According to DFT (PBEsol), a film, in (001) orientation, of Ag (≈8-Å-thick layer) has an electronic DOS in a window of about ±0.2 eV centered on the Fermi energy of 0.291 states/eV per atom. At the MACE-MPA-0 (machine-learned potential) level, cubic N4ScZr3 (Pm-3m) shows an enthalpy of mixing ΔH_mix from the Fm-3m end members ScN and ZrN of -26.84 meV/atom. According to DFT (PBE), a film, in (001) orientation, of Ni (about 9 Å thick, with ruthenium in place of the outermost nickel) has an electronic DOS in a window of about ±0.2 eV centered on the Fermi energy of 1.577 states/eV per atom, a spin polarisation near the Fermi level of -31.07 % and a largest on-site spin moment of 0.523 Bohr magnetons. According to rev-vdW-DF2, rhombohedral PbSSeSn(11-20) (R3m) (6.3-Å-thick slab) has an electron affinity χ of 4.14 eV. According to r2SCAN+SOC, rhombohedral RuW(11-20) (R-3m) (6.9-Å-thick slab) has an electron work function of 4.27 eV. At the DFT (LDA) level, a freestanding sheet of Janus PtSSe (P3m1) (1-layer slab) shows a calculated energy gap of 1.48 eV. According to DFT (r2SCAN), orthorhombic BaBiClO2(100) (Cmcm) (11.6-Å-thick slab) has an electron affinity χ of 3.95 eV. At the DFT (PBEsol) level, monoclinic ordered Sn0.25Ge0.75(001) (C2/m) (14.3 Å layer with hydrogen surface passivation) shows a valence band maximum below the vacuum level of 4.38 eV. At the PET-MAD-S 1.6 (machine-learned potential) level, orthorhombic TaTi (Cmmm) (remark: doubtful: it relaxed to a cell whose proportions differ from the given one's by over 8%) shows a mean atomic volume of 17.6 Å3/atom. At the PET-OMat-S (machine-learned potential) level, orthorhombic O4VW (Cmmm) (remark: doubtful: it relaxed to a cell whose proportions differ from the given one's by over 8%; without LO-TO splitting) shows a maximum zone-center phonon frequency (no LO-TO splitting) of 824 1/cm. At the HSE06@PBE level, a freestanding sheet of bulk Janus 3R-MoSSe (2L) shows a calculated smallest direct gap of 1.761 eV. At the DFT (PBEsol) level, hexagonal Al6TaTi (P-6m2) shows a unit-cell parameter a of 5.567 Å and a lattice constant c of 4.675 Å. According to PBE+D3(BJ), the (001) surface of SnGeO4 (P-421m) (18.3 Å film) has an electron affinity χ of 5.64 eV. At the revPBE level, Zr2SnGeO8 (I-42m) shows a m_e* of 0.39 m_e. At the DFT (r2SCAN) level, a freestanding sheet of Br3ClFeMg (remark: doubtful) shows an electron affinity χ of 5.18 eV. According to HSE03, rhombohedral ordered GaP0.5As0.25Sb0.25 (R3m) has a calculated E_LUMO − E_HOMO of 0.038 eV. According to DFT (LDA), trigonal AlBN2(11-20) (P3m1) (8.6-Å-thick slab) has a calculated smallest direct gap of 2.684 eV. At the DFT (PBEsol) level, hexagonal FeNiP (P-62m) shows an electronic DOS in a window of about ±0.4 eV centered on the Fermi energy of 0.624 states/eV per atom, a spin polarisation near the Fermi level of -52.84 % and a largest on-site spin moment of 1.257 Bohr magnetons. According to r2SCAN+rVV10, neutral antisite tantalum on the niobium sublattice in cubic ordered Ta0.75Nb0.25 (Fm-3m) (32-atom supercell, Ta-rich conditions) has a formation energy E_f of 0.01 eV. At the DFT (LDA) level, a freestanding sheet of 3R-MoSe2 (3L) shows a reciprocal of the direction-averaged inverse hole effective mass of 0.948 m_e. According to DFT (PBEsol), orthorhombic C3NbTi2 (Immm) has an average distance from Nb to its 6 nearest neighbors of 2.189 Å. According to DFT (r2SCAN), 2H-S2Ta (P6_3/mmc) has an electronic DOS in a window of about ±0.2 eV centered on the Fermi energy of 0.723 states/eV per atom. According to MACE-MPA-0+D3(BJ) (machine-learned potential), monoclinic CdMg5SeTe5 (Cm) has an incompressibility of 40 GPa. According to DFT (PBE), orthorhombic ordered Ge0.5Si0.5O2(110) (C222_1) (10.2-Å-thick slab) has a mean NN distance of 1.678 Å, a separation of the film's two opposite outermost atomic planes of 6.937 Å and a minimum interatomic distance of 1.641 Å.